Calculated properties

compound	space group	system	theory	electron work function [eV]
Sr2Cu	I4/mcm	(101) surface, 5.1 Å film	DFT (PBEsol)	2.49
tetragonal Au4Al3	No. 139	(110)-oriented surface, 4.9 Å film	SCAN+rVV10	4.94